Calculated properties

Compound, Space group, Case, Method, Remark, net μ_spin per cell [μB], Maximum site-projected spin moment [μB]
Cs2CaMnF6, Fm-3m, "O substituting for F, 1 in 18", r²SCAN+rVV10, -, 14, 4.434
CuNiWTi, P4mm, "Zr(Ti) center, 25% Zr", DFT (LDA), doubtful, 0.000, 0.000
brownmillerite Al2Ca2O5, -, "Nb(Ca) center, 1 in 8", BEEF-vdW, -, 3, 2.024
In2YKCl6, R3, "Zr(Y) center, 1 in 4", MS1, -, 0.998, 0.706
Rb2TeBr4I2, I4/m, "neutral Te-on-I antisite, 36-atom cell", r²SCAN+rVV10, -, 1, 0.476
TbC3O6H3, R3m, "N(O) center (3-fold site), 16.7% N", HSE12s, -, 7, 5.948
InBi3S6, Cm, "Zn(Bi) center (site 3 of 3), 1 in 9", r²SCAN+rVV10, "doubtful: the moment doesn't fit the electron count, so bands are partly filled on this k-mesh", 0.647, 0.092
trirutile Ta2ZnO6, -, "Na(Ta) center, 1 in 8", DFT-r2SCAN, -, 4, 0.952